Formula & Case & Theory & Result \\
\hline
Sc(OH)F(H$_2$O)-NHSc(OH)$_2$(H$_2$O) dissolved in water & before the bond indicated by the dash is attacked & B3LYP-D4/C-PCM & Sc–N distance to the leaving group 2.169 Å \\
reactant complex of the gas-phase ligand exchange Sc(Me-amd)Cp2 + BH3 → ScHCp2 + BH2N(C(CH3)(NCH3))(CH3) & singlet; Me-amd: N,N'-dimethylacetamidinate & ωB97X-D3(BJ) & interatomic distance R(Sc-N) for the bond cleaved during the reaction 2.22 Å; Sc-N MBO (bond broken on reaction) 0.91; interatomic distance R(B-H) for the bond cleaved during the reaction 1.21 Å; B-H MBO (bond broken on reaction) 0.96; distance between the Sc and H atoms that become bonded in the reaction 3.45 Å; MBO(Sc–H) for the bond formed during the reaction 0.00 \\